Simulation summary

compound & space group & theory & result \\
\hline
NbAlB & Cmcm & r2SCAN & mean Bader effective charge Q$_{B}$ of Nb 0.78 e; mean Bader effective charge Q$_{B}$ of Al 0.35 e; mean Bader effective charge Q$_{B}$ of B -1.13 e \\
Y$_{2}$CaSb$_{2}$ & #127 & r²SCAN+rVV10 & mean Bader effective charge Q$_{B}$ of Y 1.50 e; mean Bader effective charge Q$_{B}$ of Sb -1.97 e \\
C$_{7}$H$_{10}$O$_{6}$ & #4 & r²SCAN+rVV10 & mean Bader effective charge Q$_{B}$ of C 0.74 e; mean Bader effective charge Q$_{B}$ of H 0.19 e; mean Bader effective charge Q$_{B}$ of O -1.19 e \\
BeCo$_{2}$Ge & #225 & r2SCAN & mean Bader effective charge Q$_{B}$ of Co -0.74 e; mean Bader effective charge Q$_{B}$ of Be 1.55 e; mean Bader effective charge Q$_{B}$ of Ge -0.07 e \\
Hg$_{3}$Cs$_{2}$Br$_{8}$ & #12 & r²SCAN+rVV10 & mean Bader effective charge Q$_{B}$ of Cs 0.86 e; mean Bader effective charge Q$_{B}$ of Hg 0.72 e; mean Bader effective charge Q$_{B}$ of Br -0.48 e \\
Zn$_{4}$Na$_{3}$F$_{12}$ & #204 & r2SCAN & mean Bader effective charge Q$_{B}$ of Na 0.91 e; mean Bader effective charge Q$_{B}$ of Zn 1.60 e; mean Bader effective charge Q$_{B}$ of F -0.76 e \\
Mg$_{4}$Y$_{5}$Ca & #123 & r2SCAN & mean Bader effective charge Q$_{B}$ of Ca 1.09 e; mean Bader effective charge Q$_{B}$ of Y 0.63 e; mean Bader effective charge Q$_{B}$ of Mg -1.06 e \\
Mn5In3O12 & P1 & r²SCAN+U & mean Bader effective charge Q$_{B}$ of Mn 1.81 e; mean Bader effective charge Q$_{B}$ of In 1.97 e; mean Bader effective charge Q$_{B}$ of O -1.24 e \\
Ni$_{8}$Fe$_{4}$Y & #139 & r2SCAN & mean Bader effective charge Q$_{B}$ of Y 1.76 e; mean Bader effective charge Q$_{B}$ of Fe 0.17 e; mean Bader effective charge Q$_{B}$ of Ni -0.30 e \\
Au$_{4}$Ag$_{7}$Sb & #12 & r2SCAN & mean Bader effective charge Q$_{B}$ of Ag 0.15 e; mean Bader effective charge Q$_{B}$ of Au -0.32 e; mean Bader effective charge Q$_{B}$ of Sb 0.24 e \\
La5Sn2P2 & Cmce & r²SCAN+rVV10 & mean Bader effective charge Q$_{B}$ of La 1.35 e; mean Bader effective charge Q$_{B}$ of Sn -1.54 e; mean Bader effective charge Q$_{B}$ of P -1.83 e \\
MnAgKI$_{4}$ & #82 & r²SCAN+U+rVV10 & mean Bader effective charge Q$_{B}$ of K 0.84 e; mean Bader effective charge Q$_{B}$ of Ag 0.33 e; mean Bader effective charge Q$_{B}$ of Mn 1.17 e; mean Bader effective charge Q$_{B}$ of I -0.59 e \\
Al$_{3}$Cu$_{4}$Mg & #123 & r2SCAN & mean Bader effective charge Q$_{B}$ of Mg 1.60 e; mean Bader effective charge Q$_{B}$ of Cu -1.40 e; mean Bader effective charge Q$_{B}$ of Al 1.33 e \\
Ti6FeAs2 & P-62m & r2SCAN & mean Bader effective charge Q$_{B}$ of Ti 1.03 e; mean Bader effective charge Q$_{B}$ of Fe -2.37 e; mean Bader effective charge Q$_{B}$ of As -1.91 e \\
iron diantimonide & #140 & r2SCAN & mean Bader effective charge Q$_{B}$ of Fe 0.29 e; mean Bader effective charge Q$_{B}$ of Sb -0.14 e \\
Hg$_{2}$Na$_{3}$ & #136 & r2SCAN & mean Bader effective charge Q$_{B}$ of Na 0.75 e; mean Bader effective charge Q$_{B}$ of Hg -1.12 e \\
RhLa$_{4}$Te$_{2}$Se & #10 & r²SCAN+rVV10 & mean Bader effective charge Q$_{B}$ of La 1.51 e; mean Bader effective charge Q$_{B}$ of Rh -1.94 e; mean Bader effective charge Q$_{B}$ of Te -1.33 e; mean Bader effective charge Q$_{B}$ of Se -1.45 e \\
InZnAg & #156 & r2SCAN & mean Bader effective charge Q$_{B}$ of Ag -0.21 e; mean Bader effective charge Q$_{B}$ of Zn 0.12 e; mean Bader effective charge Q$_{B}$ of In 0.09 e \\
antiperovskite InTi$_{3}$C & - & r2SCAN & mean Bader effective charge Q$_{B}$ of Ti 1.30 e; mean Bader effective charge Q$_{B}$ of In -1.53 e; mean Bader effective charge Q$_{B}$ of C -2.35 e \\
PdBa$_{2}$Cl$_{6}$ & #14 & r²SCAN+rVV10 & mean Bader effective charge Q$_{B}$ of Ba 1.62 e; mean Bader effective charge Q$_{B}$ of Pd 0.65 e; mean Bader effective charge Q$_{B}$ of Cl -0.65 e \\
CuSrSbOSe$_{2}$ & #11 & r2SCAN & mean Bader effective charge Q$_{B}$ of Sr 1.58 e; mean Bader effective charge Q$_{B}$ of Cu 0.37 e; mean Bader effective charge Q$_{B}$ of Sb 1.33 e; mean Bader effective charge Q$_{B}$ of O -1.36 e; mean Bader effective charge Q$_{B}$ of Se -0.96 e \\
C$_{2}$H$_{3}$ClCuN & #62 & r²SCAN+rVV10 & mean Bader effective charge Q$_{B}$ of Cu 0.73 e; mean Bader effective charge Q$_{B}$ of C 0.51 e; mean Bader effective charge Q$_{B}$ of N -1.40 e; mean Bader effective charge Q$_{B}$ of H 0.11 e; mean Bader effective charge Q$_{B}$ of Cl -0.67 e \\
La2Ga2Te & R-3m & r²SCAN+rVV10 & mean Bader effective charge Q$_{B}$ of La 1.49 e; mean Bader effective charge Q$_{B}$ of Ga -0.84 e; mean Bader effective charge Q$_{B}$ of Te -1.31 e \\
YLa$_{3}$ & #65 & r2SCAN & mean Bader effective charge Q$_{B}$ of La -0.02 e; mean Bader effective charge Q$_{B}$ of Y 0.06 e \\
LuNiH4 & Cmcm & r2SCAN & mean Bader effective charge Q$_{B}$ of Lu 1.87 e; mean Bader effective charge Q$_{B}$ of Ni 0.04 e; mean Bader effective charge Q$_{B}$ of H -0.48 e \\
NpFr$_{4}$O$_{5}$ & #79 & r²SCAN+U & mean Bader effective charge Q$_{B}$ of Fr 0.84 e; mean Bader effective charge Q$_{B}$ of Np 2.69 e; mean Bader effective charge Q$_{B}$ of O -1.21 e \\
Ba2LaPaS6 & P21/c & r²SCAN+rVV10 & mean Bader effective charge Q$_{B}$ of Ba 1.53 e; mean Bader effective charge Q$_{B}$ of La 1.92 e; mean Bader effective charge Q$_{B}$ of Pa 2.37 e; mean Bader effective charge Q$_{B}$ of S -1.22 e \\
PtPdCaGe$_{2}$ & #129 & r2SCAN & mean Bader effective charge Q$_{B}$ of Ca 1.45 e; mean Bader effective charge Q$_{B}$ of Pd -0.59 e; mean Bader effective charge Q$_{B}$ of Pt -1.30 e; mean Bader effective charge Q$_{B}$ of Ge 0.22 e \\
KLi$_{3}$FeC$_{6}$O$_{12}$ & #15 & r²SCAN+U & mean Bader effective charge Q$_{B}$ of K 0.93 e; mean Bader effective charge Q$_{B}$ of Li 0.91 e; mean Bader effective charge Q$_{B}$ of Fe 1.52 e; mean Bader effective charge Q$_{B}$ of C 1.73 e; mean Bader effective charge Q$_{B}$ of O -1.30 e \\
SnPdBiO$_{6}$ & #163 & r2SCAN & mean Bader effective charge Q$_{B}$ of Bi 2.29 e; mean Bader effective charge Q$_{B}$ of Pd 1.55 e; mean Bader effective charge Q$_{B}$ of Sn 2.55 e; mean Bader effective charge Q$_{B}$ of O -1.06 e \\
AgY$_{2}$Ge$_{3}$ & #69 & r2SCAN & mean Bader effective charge Q$_{B}$ of Y 1.66 e; mean Bader effective charge Q$_{B}$ of Ag -0.79 e; mean Bader effective charge Q$_{B}$ of Ge -0.84 e \\
C$_{7}$H$_{2}$BrCl$_{2}$N & #14 & r²SCAN+rVV10 & mean Bader effective charge Q$_{B}$ of C 0.19 e; mean Bader effective charge Q$_{B}$ of H 0.13 e; mean Bader effective charge Q$_{B}$ of N -1.24 e; mean Bader effective charge Q$_{B}$ of Br 0.01 e; mean Bader effective charge Q$_{B}$ of Cl -0.19 e \\